First-principles data

* AgSbS2 [R-3m]: r²SCAN ΔE relative to C2/c 67.34 meV atom⁻¹
* cubic AsS [No. 216]: HSE06+D3(BJ) (remark: doubtful: it includes the strain energy of another functional's geometry) ΔE relative to C2/c 856.2 meV atom⁻¹
* monoclinic AlMg2 [No. 11]: LDA (remark: doubtful: it includes the strain energy of another functional's geometry) ΔE relative to C2/c 9.83 meV atom⁻¹